First-principles data

[r2SCAN+rVV10] GaEt3 adsorbed on bare β-Si3N4(0001), undissociated, 0.67 molecules/nm² (remark: partly dissociated, with a bond stretched by over 18%; the surface is metastable, as it has a lower form; at best metastable, as a reacted form is lower in r2SCAN+rVV10): surface distortion energy = 1.04 eV, adsorbate deformation energy = 4.03 eV, interaction energy (E_int) of the distorted fragments, adsorbate and surface = -8.73 eV, non-local dispersion part of the adsorption energy = -0.67 eV
[DFT-HSE06] Co on Mo's site beside a vacancy of Se in free-standing monolayer 2H-MoSe2 (remark: a charge is only barely stable): favored charge state with the Fermi energy at the gap centre = 0.00 e, highest thermodynamically stable charge state = 1 e, lowest thermodynamically stable charge state = -2 e
[DFT-r2SCAN] amorphous multicomponent oxide with In, Ga and Zn cations in a mole ratio of 3:1:2, O atom (bonded to 1 In, 1 Ga and 1 Zn; 3.03 Å from the defect) at an O vacancy with one H 2.3 Å away (charge -1; as H on metal; the missing O was bonded to 3 In and 1 Ga; the metals nearest to the vacant site are Ga at 1.8 Å, In at 2.1 Å, In at 2.3 Å, In at 2.7 Å and Zn at 3.0 Å) (remark: such values missed their lab check; a learned potential made the glass; the structure isn't a minimum in HSE06; it may ionize in a larger cell; metals trap two of the electrons, and in HSE06 such forms are almost never as stable as charge +1): nuclear quadrupole coupling constant C_Q of ¹⁷O = 5.09 MHz, EFG tensor asymmetry = 0.40
[DFT-HSE06] gallium mononitride, complex of a F interstitial and a vacancy on the Ga sublattice (F_i–V_Ga), net spin moment: 1 μB for charge -1, 0 μB for charge -2 (remark: the carrier changes its orbital on the way; such barriers missed their lab check, and real ones can be far lower): classical e⁻ capture barrier (CCD curve crossing, q_initial = -1) = 0.13 eV, activation barrier for capture of an electron at charge -1, Marcus model = 0.16 eV, Eb (Marcus), hole capture, q = -2 = 0.72 eV
[DFT-r2SCAN] HfZrO4 (space group P-1), Ce on Zr's site, an ordered alloy: nearest-neighbour Ce–O distance, charge state -1 = 2.22 Å, distance of the Ce atom from the lattice site, charge -1 = 0.08 Å
[r2SCAN+rVV10] (0001)-oriented wurtzite Al0.86B0.14N between shorted (111)-oriented tantalum electrodes, 8 cation planes thick, ordered alloy with zigzag chains of the minority cation, bcc Ta strained to the film, single domain (remark: not checked against measurements; an electrode reconstructed; an interface reacted): out-of-plane electric field E_film (negative if opposed to the polarization P) = -2.2 MV/cm
[r2SCAN+rVV10//rev-vdW-DF2] the reaction Cu(P(CH3)3)(acac)* + H* → Cu(P(CH3)3)* + Hacac* on Al/Cu-terminated η2-CuAl(001) (axes b < c < a), Hacac: acetylacetone (enol), acac: acetylacetonate (remark: this method puts whole depositions too far uphill): ΔE of reaction with adsorbates at infinite separation = -0.32 eV
[DFT-PBEsol] OH-terminated α-cristobalite SiO2(101) with 4.9 single Si-OH groups per nm², band of the Si-O stretch of OH bonded to Si (mixed with the bend of OH bonded to Si; motion of the slab's own bonds; 5 modes per cell) at the reacting site before the step O-H* + Hf(MeCp)2Me(OMe) → O-Hf(MeCp)Me(OMe)* + MeCpH, cell covering 1.6 square nanometres (remark: such values missed their lab check in r2SCAN+rVV10): intensity-weighted band centre (harmonic) = 905 cm-1